First-principles data

## ordered Cs0.75Na0.25Au [Pm-3m]
PBEsol results
average volume per atom: 41.2 A^3/atom

## YZn3Al4 [P4/mmm]
r2SCAN+SOC results
average volume per atom: 17.9 A^3/atom